First-principles data

Crystal	Symmetry	Theory	Debye temperature ΘD from the average sound velocity [K]
Li2SiS3	Cmc21	GGA-PBEsol	355.1